Simulation summary

According to transition-state theory on r2SCAN+rVV10, one NH3 molecule in a-SiO2 after densification (diffusion bottleneck of a single cell, in an Si6O6 ring, centered 2.05 Å from the closest atom of the guest-free glass, closest contact d(H–O) = 1.70 Å) (remark: not checked against measurements; the glass is a bond-switching model; may hold only below about 10^5 Pa; a lower path may be missing; uncertain by an order of magnitude or more; a real film may be far more permeable) has a log₁₀ gas permeability in mol·m/(m²·s·Pa), that cell, dilute limit, 25 °C of -48.3. At the transition-state theory on r2SCAN+rVV10 level, one Ar atom in amorphous Si-O-C network in which 9% of the atoms are C and none are H (model stoichiometry Si42C10O64) (diffusion bottleneck of a single cell, in an Si7O7 ring, centered 2.26 Å from the closest atom of the guest-free glass, closest contact d(Ar–O) = 2.60 Å) (remark: not checked against measurements; the glass is a bond-switching model; uncertain by an order of magnitude or more; a real film may be far more permeable) shows a log₁₀ gas permeability in mol·m/(m²·s·Pa), that cell, dilute limit, 200 °C of -25.4, a log₁₀ gas permeability in mol·m/(m²·s·Pa), that cell, dilute limit, 400 °C of -22.1 and a log₁₀ gas permeability in mol·m/(m²·s·Pa), that cell, dilute limit, 900 °C of -18.7. At the transition-state theory on r2SCAN on r2SCAN+rVV10 geometries level, one N2 molecule in porous organosilicate glass (SiCOH) with two methyl groups to three Si (modelled as Si27C18O45H54) (remark: not checked against measurements; the glass is a bond-switching model; may be far too high, as there is hardly a barrier; uncertain by an order of magnitude or more; a real film may be far more permeable; in some cells a lower path may be missing, or the top is approximate, as no saddle converged, or what the saddle joins is unconfirmed) shows a dilute-gas permeability at 25 °C (log10 of the value in mol/(m s Pa), median of 5 cells) of -13.2, a dilute-gas permeability at 200 °C (log10 of the value in mol/(m s Pa), median of 5 cells) of -13.0 and a dilute-gas permeability at 400 °C (log10 of the value in mol/(m s Pa), median of 5 cells) of -12.9. According to transition-state theory on rev-vdW-DF2 on r2SCAN+rVV10 geometries, one HF molecule in borophosphosilicate glass with three B and two P to 14 Si (modelled as Si28B6P4O75) (remark: not checked against measurements; the glass is a bond-switching model; for the intact gas, which may also react with the glass; uncertain by an order of magnitude or more; a real film may be far more permeable) has a dilute-gas permeability at 200 °C (log10 of the value in mol/(m s Pa), median of 5 cells) of -15.3, a dilute-gas permeability at 400 °C (log10 of the value in mol/(m s Pa), median of 5 cells) of -15.2 and a dilute-gas permeability at 900 °C (log10 of the value in mol/(m s Pa), median of 5 cells) of -15.0. According to transition-state theory on r2SCAN+rVV10, one Cl2 molecule in carbon-bridged OSG (SiCOH) with bridging CH2:O = 1:3 (model Si32C16O48H32) (at the bottleneck of one simulation cell, in a ring of 8 Si, 1 C and 7 O atoms, centered 1.9 Å from the nearest atom of the unperturbed glass, shortest contact Cl–H 2.37 Å) (remark: not checked against measurements; the glass is a bond-switching model; may hold only below about 10^4 Pa; for the intact gas, which may also react with the glass; one of the path's saddles is unconfirmed, so the barrier may be too low; uncertain by an order of magnitude or more; a real film may be far more permeable) has a log₁₀ gas permeability in mol·m/(m²·s·Pa), that cell, dilute limit, 25 °C of -82.6. At the transition-state theory on r2SCAN+rVV10 level, one CO2 molecule in hydrogen-containing amorphous carbon (36 at.% H, cell formula C96H54) (at the bottleneck of one simulation cell, centered 1.79 Å from the nearest atom of the unperturbed glass, shortest guest–host contact O···H 1.90 Å) (remark: not checked against measurements; the glass is a bond-switching model; may hold only below about 10^4 Pa; for the intact gas, which may also react with the glass; uncertain by an order of magnitude or more; a real film may be far more permeable) shows a log₁₀ gas permeability in mol·m/(m²·s·Pa), that cell, dilute limit, 25 °C of -35.5. At the transition-state theory on r2SCAN+rVV10 level, one N2 molecule in amorphous silicon oxyfluoride (SiOF) whose F atomic fraction is 7% (represented by Si36F8O68) (diffusion bottleneck of a single cell, in an Si7O7 ring, centered 2.2 Å from the closest atom of the guest-free glass, closest contact d(N–O) = 2.55 Å) (remark: not checked against measurements; the glass is a bond-switching model; uncertain by an order of magnitude or more; a real film may be far more permeable) shows a log₁₀ gas permeability in mol·m/(m²·s·Pa), that cell, dilute limit, 25 °C of -27.3, a log₁₀ gas permeability in mol·m/(m²·s·Pa), that cell, dilute limit, 200 °C of -22.8, a log₁₀ gas permeability in mol·m/(m²·s·Pa), that cell, dilute limit, 400 °C of -20.5 and a log₁₀ gas permeability in mol·m/(m²·s·Pa), that cell, dilute limit, 900 °C of -18.0. According to transition-state theory on r2SCAN+rVV10, one N2 molecule in a-Si4O5N2 (remark: not checked against measurements; a learned potential made the glass; uncertain by an order of magnitude or more; a real film may be far more permeable) has a dilute-gas permeability at 25 °C (log10 of the value in mol/(m s Pa), median of 5 cells) of -45.1, a dilute-gas permeability at 200 °C (log10 of the value in mol/(m s Pa), median of 5 cells) of -34.0, a dilute-gas permeability at 400 °C (log10 of the value in mol/(m s Pa), median of 5 cells) of -28.4 and a dilute-gas permeability at 900 °C (log10 of the value in mol/(m s Pa), median of 5 cells) of -22.5. According to transition-state theory on r2SCAN+rVV10, one NH3 molecule in amorphous phosphosilicate with a 1:8 phosphorus-to-silicon atom ratio (represented by Si32P4O74) (diffusion bottleneck of a single cell, in an Si8O8 ring, centered 1.89 Å from the closest atom of the guest-free glass, closest contact d(H–O) = 1.95 Å) (remark: not checked against measurements; the glass is a bond-switching model; a lower path may be missing; uncertain by an order of magnitude or more; a real film may be far more permeable) has a log₁₀ gas permeability in mol·m/(m²·s·Pa), that cell, dilute limit, 200 °C of -22.4, a log₁₀ gas permeability in mol·m/(m²·s·Pa), that cell, dilute limit, 400 °C of -20.3 and a log₁₀ gas permeability in mol·m/(m²·s·Pa), that cell, dilute limit, 900 °C of -18.2. At the transition-state theory on r2SCAN+rVV10 level, one NH3 molecule in H-containing amorphous SiOCN (11 at.% H, simulated as Si40O40N18C10H14) (at the migration bottleneck of one glass model, inside a ring with 7 Si, 2 N and 5 O members, centred 1.31 Å from the nearest atom before gas insertion, tightest contact 1.53 Å from guest H to host O) (remark: not checked against measurements; the glass is a bond-switching model; may hold only below about 10^1 Pa; uncertain by an order of magnitude or more; a real film may be far more permeable) shows a log₁₀ gas permeability in mol·m/(m²·s·Pa), that cell, dilute limit, 25 °C of -35.3. According to transition-state theory on r2SCAN+rVV10, one H2 molecule in borosilicate glass with an atomic ratio B:Si = 4:15 (modeled as Si30B8O72) (at the migration bottleneck of one glass model, inside a ring with 6 Si, 2 B and 8 O members, centred 2.05 Å from the nearest atom before gas insertion, tightest contact 2.11 Å from guest H to host O) (remark: not checked against measurements; the glass is a bond-switching model; uncertain by an order of magnitude or more; a real film may be far more permeable) has a log₁₀ gas permeability in mol·m/(m²·s·Pa), that cell, dilute limit, 25 °C of -21.1, a log₁₀ gas permeability in mol·m/(m²·s·Pa), that cell, dilute limit, 200 °C of -18.0, a log₁₀ gas permeability in mol·m/(m²·s·Pa), that cell, dilute limit, 400 °C of -16.4 and a log₁₀ gas permeability in mol·m/(m²·s·Pa), that cell, dilute limit, 900 °C of -14.7. According to transition-state theory on r2SCAN+rVV10, one HCl molecule in organosilicate glass (SiCOH) with one methyl group to each Si (modelled as Si22C22O33H66) (at one cell's bottleneck, centred 1.94 Å from the nearest atom of the undisturbed glass, closest contact H to O 1.60 Å) (remark: not checked against measurements; the glass is a bond-switching model; a lower path may be missing; uncertain by an order of magnitude or more; a real film may be far more permeable) has a log₁₀ gas permeability in mol·m/(m²·s·Pa), that cell, dilute limit, 200 °C of -19.2 and a log₁₀ gas permeability in mol·m/(m²·s·Pa), that cell, dilute limit, 400 °C of -18.0. According to transition-state theory on r2SCAN+rVV10, one H2O molecule in amorphous Si2N2O (at one cell's bottleneck, in a ring of 7 Si, 5 N and 2 O atoms, centred 1.89 Å from the nearest atom of the undisturbed glass, closest contact H to O 1.29 Å) (remark: not checked against measurements; a learned potential made the glass; may hold only below about 10^2 Pa; for the intact gas, which may also react with the glass; uncertain by an order of magnitude or more; a real film may be far more permeable) has a log₁₀ gas permeability in mol·m/(m²·s·Pa), that cell, dilute limit, 25 °C of -64.3. According to transition-state theory on r2SCAN+rVV10, one Ar atom in hydrogenated amorphous silicon, with 10% H (modelled as H12Si108) (remark: not checked against measurements; a learned potential made the glass; uncertain by an order of magnitude or more; a real film may be far more permeable) has a dilute-gas permeability at 25 °C (log10 of the value in mol/(m s Pa), median of 5 cells) of -85.7, a dilute-gas permeability at 200 °C (log10 of the value in mol/(m s Pa), median of 5 cells) of -59.3 and a dilute-gas permeability at 400 °C (log10 of the value in mol/(m s Pa), median of 5 cells) of -45.9. At the transition-state theory on r2SCAN+rVV10 level, one He atom in hydrogenated amorphous SiCN with 21 atomic percent hydrogen (simulated as Si46N32C26H28) (at the bottleneck of one simulation cell, in a ring of 8 Si, 4 C and 4 N atoms, centered 1.65 Å from the nearest atom of the unperturbed glass, shortest contact He–H 1.86 Å) (remark: not checked against measurements; the glass is a bond-switching model; uncertain by an order of magnitude or more; a real film may be far more permeable) shows a log₁₀ gas permeability in mol·m/(m²·s·Pa), that cell, dilute limit, 25 °C of -21.8, a log₁₀ gas permeability in mol·m/(m²·s·Pa), that cell, dilute limit, 200 °C of -18.6 and a log₁₀ gas permeability in mol·m/(m²·s·Pa), that cell, dilute limit, 400 °C of -17.0. According to transition-state theory on r2SCAN+rVV10, one H2 molecule in amorphous Al3O3N (at one cell's bottleneck, in a ring of 5 Al, 1 N and 4 O atoms, centred 1.59 Å from the nearest atom of the undisturbed glass, closest contact H to O 1.40 Å) (remark: not checked against measurements; a learned potential made the glass; for the intact gas, which may also react with the glass; uncertain by an order of magnitude or more; a real film may be far more permeable) has a log₁₀ gas permeability in mol·m/(m²·s·Pa), that cell, dilute limit, 25 °C of -48.4, a log₁₀ gas permeability in mol·m/(m²·s·Pa), that cell, dilute limit, 200 °C of -35.6 and a log₁₀ gas permeability in mol·m/(m²·s·Pa), that cell, dilute limit, 400 °C of -29.1. According to transition-state theory on PBE0-D3(BJ) on r2SCAN+rVV10 geometries, one H2O molecule in H-containing amorphous SiBCN (8 at.% H, simulated as Si28B24N54C8H10) (remark: not checked against measurements; the glass is a bond-switching model; may hold only below about 10^-3 Pa; for the intact gas, which may also react with the glass; may be too low, as a cell with no path isn't counted; uncertain by an order of magnitude or more; a real film may be far more permeable; in some cells what the saddle joins is unconfirmed, or the barrier is only a lower bound for its path, or a lower path may be missing, or the gas only turns or shifts at the saddle) has a dilute-gas permeability at 25 °C (log10 of the value in mol/(m s Pa), median of 4 cells) of -21.1. According to transition-state theory on r2SCAN+rVV10, one Xe atom in hydrogenated amorphous silicon nitride (SiN:H) with 20% H (modelled as Si44N62H26) (at one cell's bottleneck, in a ring of 6 Si, 5 N and 1 H atoms, centred 0.79 Å from the nearest atom of the undisturbed glass, closest contact Xe to H 2.36 Å) (remark: not checked against measurements; the glass is a bond-switching model; bonds of the glass change; uncertain by an order of magnitude or more; a real film may be far more permeable) has a log₁₀ gas permeability in mol·m/(m²·s·Pa), that cell, dilute limit, 25 °C of -130.3, a log₁₀ gas permeability in mol·m/(m²·s·Pa), that cell, dilute limit, 200 °C of -87.5 and a log₁₀ gas permeability in mol·m/(m²·s·Pa), that cell, dilute limit, 400 °C of -65.8. According to transition-state theory on r2SCAN+rVV10, one Ne atom in a-HfSiO4 (at the migration bottleneck of one glass model, inside a ring with 3 Hf, 4 Si and 7 O members, centred 1.46 Å from the nearest atom before gas insertion, tightest contact 2.32 Å from guest Ne to host O) (remark: not checked against measurements; a learned potential made the glass; the top is approximate, as no saddle converged; uncertain by an order of magnitude or more; a real film may be far more permeable) has a log₁₀ gas permeability in mol·m/(m²·s·Pa), that cell, dilute limit, 25 °C of -34.3, a log₁₀ gas permeability in mol·m/(m²·s·Pa), that cell, dilute limit, 200 °C of -26.8, a log₁₀ gas permeability in mol·m/(m²·s·Pa), that cell, dilute limit, 400 °C of -22.9 and a log₁₀ gas permeability in mol·m/(m²·s·Pa), that cell, dilute limit, 900 °C of -19.0. According to transition-state theory on r2SCAN+rVV10, one NH3 molecule in a-SiC:H with 42 at.% H (modeled as Si40C44H60) (at the bottleneck of one simulation cell, centered 1.47 Å from the nearest atom of the unperturbed glass, shortest guest–host contact H···H 1.58 Å) (remark: not checked against measurements; the glass is a bond-switching model; a lower path may be missing; uncertain by an order of magnitude or more; a real film may be far more permeable) has a log₁₀ gas permeability in mol·m/(m²·s·Pa), that cell, dilute limit, 25 °C of -48.0, a log₁₀ gas permeability in mol·m/(m²·s·Pa), that cell, dilute limit, 200 °C of -36.0 and a log₁₀ gas permeability in mol·m/(m²·s·Pa), that cell, dilute limit, 400 °C of -30.0. At the transition-state theory on r2SCAN on r2SCAN+rVV10 geometries level, one HF molecule in trigonally bonded (sp²) a-BN (remark: not checked against measurements; the glass is a bond-switching model; for the intact gas, which may also react with the glass; may be too low, as a cell with no path isn't counted; uncertain by an order of magnitude or more; a real film may be far more permeable; in some cells the gas reacts beyond the saddle) shows a dilute-gas permeability at 200 °C (log10 of the value in mol/(m s Pa), median of 2 cells) of -29.8 and a dilute-gas permeability at 400 °C (log10 of the value in mol/(m s Pa), median of 2 cells) of -25.3. At the transition-state theory on rev-vdW-DF2 on r2SCAN+rVV10 geometries level, one NH3 molecule in organosilicate glass (SiCOH) with CH3/Si = 1/3 (Si30C10O55H30 model) (remark: not checked against measurements; the glass is a bond-switching model; may hold only below about 10^5 Pa; uncertain by an order of magnitude or more; a real film may be far more permeable; in some cells what the saddle joins is unconfirmed, or a lower path may be missing, or the top is approximate, as no saddle converged) shows a dilute-gas permeability at 25 °C (log10 of the value in mol/(m s Pa), median of 5 cells) of -22.0.